Simulation summary

Task: estimate the r2SCAN+rVV10 result for an SnS-type monolayer of SnSiTe₂ (Si and Te above, Sn and Te below) (after relaxation of an initially polar structure) (remark: not checked against measurements; another form is lower than the polar one).
Answer: effective charge per metal atom averaged over the polar displacement 5.9 e

Q: What does HSE06 ΔSCF on r2SCAN geometries give for Sc incorporated on the Ce sublattice in ceria (cerium dioxide) (space group Fm3̄m) (charge -1, atom: O with 1 Sc at 2.33 Å and 3 Ce at 2.33 Å, 2.3 Å from the defect) (remark: such values missed their lab check)?
A: The O 1s core-level binding energy shift from the defect-free crystal is -0.34 eV.

Q: What does PBE0-D3(BJ)//ωB97X-D3(BJ) give for the reactant complex of the gas-phase oxidative addition RhCp + HBr → RhHCpBr (triplet spin state) (remark: not checked against measurements)?
A: The enthalpy relative to the separated reactants at 298 K is -63.7 kJ/mol.

Task: estimate the r2SCAN with HSE06 band edges result for interstitial Fe in ferroelectric LiTaO3 (space group R3c) (remark: a lower state may be missing; a charge may not be stable; the carriers may be the host's own).
Answer: upper limit of the stable charge-state range 6 e

Q: What does harmonic transition-state theory on r2SCAN+rVV10//rev-vdW-DF2 give for the reaction Ru(dmbd)(CO)3* + O* → Ru(CO)3* + CH3C(CH2)C(CH3)CH2O* on Ru(10-15) precovered with 5.9 O per nm² (1.69 nm² cell, dmbd: 2,3-dimethylbutadiene) (remark: the same calculation in rev-vdW-DF2 missed its lab check on clean surfaces' barriers; the layer rearranges into a higher form than its reference, and a lower one may exist; the search may have missed a lower arrangement of the layer; only an estimate, as no saddle converged; may be too fast, as any rise to the separated fragments isn't counted)?
A: The log₁₀(k1/s⁻¹), forward step, per site with θ = 1 for each adsorbed reactant, T = 200 °C is -9.3, the log₁₀(k1/s⁻¹), forward step, per site with θ = 1 for each adsorbed reactant, T = 300 °C is -4.6 and the log₁₀(k1/s⁻¹), forward step, per site with θ = 1 for each adsorbed reactant, T = 400 °C is -1.4.

Task: estimate the RPBE//r2SCAN+rVV10 result for the etch step *Y + *OH + HF(g) + H2O(g) → *Y-F + H2O(g) + H2O(g) (HF turning OH into H2O, with H2O as the proton's relay) on hydroxylated bixbyite Y2O3(111), with 3.1 bridging OH per nm² (A = 1.94 nm² per surface cell) (remark: not checked against measurements).
Answer: co-adsorption energy of both molecules before reaction (negative if bound) -0.80 eV, energy of the separated products relative to the separated reactants -0.69 eV, energy of the adsorbed product state with respect to the separated reactants -1.62 eV and E_des of both gaseous products 0.93 eV

Q: What does r2SCAN+rVV10 give for (001)-oriented polar orthorhombic ZrO₂ (space group Pca2_1) between short-circuited (110)-oriented molybdenum electrodes (8 cation planes thick, bcc Mo strained to fit the film, abrupt single-domain model, polarization counted from cubic fluorite, with 1/2 O removed and 1/2 N added for each outermost cation at its top interface, polarized away from the top interface, at the interface that the polarization points away from) (remark: not checked against measurements)?
A: The maximum protrusion of film oxygen beyond the film's outermost cations is 1.69 Å.

Q: What does PBEsol ΔSCF on r2SCAN+rVV10 geometries give for an O atom (in C5MoO5; bonded to C; one of 2 alike) of reacted Mo(CO)6 (split into C5MoO5 (on Ni) and CO (on Ni)) on clean (111) surface of nickel (adsorption density 1.20 nm⁻²) (remark: its lab check passed, but had no case like this; other products may be lower; a charge-transfer final state, so the main line may lie higher)?
A: The O 1s core-level binding energy (CLBE, Fermi-level reference, aligned to one measured peak) is 532.21 eV.

Task: estimate the r2SCAN+rVV10 result for the etch step CH3F(g) → CH3 (on 1 O) + F (on 1 Ge) (CH3F breaking its C-F bond) on bare rutile GeO2(110) (1.07 nm² cell) (remark: sensitive to the slab's thickness).
Answer: scissile F–C bond length in the transition structure 2.13 Å and lower bound on the imaginary frequency of the transition state 476 cm^-1

Q: What does r2SCAN+rVV10 give for the band of the C-H stretch of CH bonded to two C and Hf (4 modes per cell) at the reacting site after the step O-H* + Hf(MeCp)2Me(OMe) → O-Hf(MeCp)Me(OMe)* + MeCpH on low-cristobalite SiO₂(101) (single-silanol coverage: 4.9 nm⁻²) (A_cell = 1.6 nm²) (remark: such values missed their lab check in r2SCAN+rVV10; the product may have lower forms)?
A: The intensity-weighted mean harmonic frequency is 3206 cm^-1, the anharmonic vibrational frequency in the Morse approximation is 3081 cm^-1 and the harmonic wavenumber ν̃ of the deuterated analogue (D instead of H) is 2375 cm^-1.

Q: What does harmonic transition-state theory on rev-vdW-DF2 give for the reaction SiH3Cl* → SiH2Cl* + H* on Si-terminated tetragonal WSi2(112) precovered with 6.4 Br per nm² (1.24 nm² cell) (remark: this method missed its lab check on clean surfaces' barriers; the surface itself rearranges; the layer has a lower arrangement that the search missed; the layer rearranges into a higher form than its reference, and a lower one may exist)?
A: The log10 k_fwd (s⁻¹) at 200 °C is -0.4, the log10 k_fwd (s⁻¹) at 300 °C is 1.8 and the log10 k_fwd (s⁻¹) at 400 °C is 3.3.

Q: What does DFT-HSE06 give for C incorporated on the O sublattice adjacent to C incorporated on the O sublattice in corundum (aluminum oxide) (charge -1, spin 1/2, about C1 symmetry, nucleus: C with 1 C at 1.59 Å and 3 Al at 1.94 to 1.99 Å, part of the defect and with the most spin)?
A: The ¹³C Fermi contact term a is 50.7 MHz, the b(¹³C) (where A∥ = a + 2b) is 49.6 MHz, the Voronoi spin population of the atom is 0.523 electrons, the PAW-sphere s spin population of the atom is 0.016 electrons and the site-projected net spin of p character (PAW sphere) is 0.271 electrons.

Task: estimate the PBEsol ΔSCF on r2SCAN+rVV10 geometries result for an O atom (in C3H9O3Ti; bonded to C and Ti, and to Ti of the surface) of the adsorbed product of the step O-H* + Ti(OMe)4 → O-Ti(OMe)3* + MeOH on hydroxylated anatase TiO₂(001) at a terminal OH coverage of 4.7 nm⁻² (adsorption density 0.78 nm⁻²) (remark: its lab check passed, but had no case like this; the real surface's full reconstruction is left out; the product may have lower forms).
Answer: EB(O 1s) (adsorbate-free surface E_vac = 0, calibrated to one experimental line) 537.25 eV and O 1s CLS relative to the substrate component 1.57 eV

Q: What does rev-vdW-DF2//r2SCAN+rVV10 give for the ligand transfer F* + AlCl2(CH3) → Cl* + AlFCl(CH3), which hands Cl to a top Hf atom (originally bonded to 5 F and 3 O) on fluorine-terminated m-HfO₂(1̄11) with a F surface density of 18.3 nm⁻² (A = 1.31 nm² per surface cell) (remark: not checked against measurements; the starting site has a lower form; the surface is metastable, as it has a lower form)?
A: The ΔE_ads before reaction (negative if bound) is -1.10 eV and the reaction energy ΔE = E(separated products) − E(separated reactants), lowest-energy surface structure found is 0.15 eV.

Q: What does r2SCAN with a full core hole give for an O atom (neighbours Ga at 1.87 Å (which has 4 O), In at 2.03 Å (5 O), In at 2.19 Å (5 O); 2.39 Å from the defect) at an O vacancy (charge +2; the missing O was bonded to 1 In and 2 Zn; nearest metals Zn at 2.2 Å, In at 2.4 Å, Zn at 3.0 Å, Ga at 3.1 Å and Ga at 3.2 Å) in amorphous InGaZnO₄ with a low mass density of 5.24 g cm⁻³ (remark: such values missed their lab check; a learned potential made the glass)?
A: The O K-edge XAS onset shift vs. the same atom in the defect-free structure is -0.94 eV and the change in oxygen K-edge X-ray absorption centroid energy from that of the same atom without the defect is -0.36 eV.

Q: What does ωB97X-D3(BJ) give for the pre-reaction complex of the gas-phase ligand exchange MoI₄ + BCl₃ → MoClI₃ + BCl₂I (triplet spin state)?
A: The Mo-I internuclear distance for the bond broken in going from reactants to products is 2.54 Å, the bond order (Mayer) of the Mo–I bond broken on going from reactants to products is 1.24, the B-Cl internuclear distance for the bond broken in going from reactants to products is 1.74 Å, the bond order (Mayer) of the B–Cl bond broken on going from reactants to products is 1.31, the r_Mo–Cl (bond formed during the reaction) is 4.06 Å and the Mayer bond order for the molybdenum–chlorine bond established in the course of the reaction is 0.00.